Computed values

LiBiTe2 (space group No. 166) by SevenNet-0 (machine-learned potential) => enthalpy of formation -0.56 eV per atom
AuTl3 (space group No. 223) by optB88-vdW (remark: doubtful) => density of electronic states g(E) within roughly 0.2 eV on either side of the Fermi level 0.393 states/eV per atom
InAlO3 (space group R3c), +1.5% biaxial strain in the (0001) plane by PBE => computed min. direct gap 2.125 eV
YNi2B2C (space group No. 139) by PBE => product of resistivity and electron mean free path along the c direction 12.40 10⁻¹⁶ Ω m²